{"compound": "HfGeZrTiO8", "space_group": "P2", "method": "PBEsol", "bulk modulus K [GPa]": 188}
{"compound": "In6Te3Se2S", "space_group": "Cm", "method": "PET-OMat-S+D3(BJ) (machine-learned potential)", "bulk modulus K [GPa]": 26}
{"compound": "Zn5S3SeTe", "space_group": "Imm2", "method": "PBEsol", "bulk modulus K [GPa]": 66}
{"compound": "CaSiGe", "space_group": "R3m", "method": "PBEsol", "bulk modulus K [GPa]": 60}
{"compound": "L10 PdPt", "method": "WC", "bulk modulus K [GPa]": 253}
{"compound": "Na2CdSnTe4", "space_group": "I-42m", "method": "PET-OMAD-S (machine-learned potential)", "bulk modulus K [GPa]": 22}
{"compound": "K6Cl5Br", "space_group": "C2/m", "method": "PET-OMat-S (machine-learned potential)", "bulk modulus K [GPa]": 15}
{"compound": "WSiC2", "space_group": "R3m", "method": "PET-OMAD-S (machine-learned potential)", "bulk modulus K [GPa]": 229}